Simulation summary

Calculations on a crystalline HfTi gate electrode on amorphous HfO2, interfacial oxygen 7 nm⁻² with r2SCAN meta-GGA (remark: a learned potential made the glass) yield a work function of the separated electrode of 4.023 eV and a work of adhesion W_ad for rigid separation of 3.550 J/m².
With HSE06 hybrid DFT, we obtain for F-43m GaSb(110) on top of P-4m2 CdZnTe2(112) [zincblende (110)] (remark: not checked against measurements) a valence band lineup (GaSb measured from CdZnTe2) of 0.68 eV and a conduction band lineup (GaSb measured from CdZnTe2) of -0.20 eV.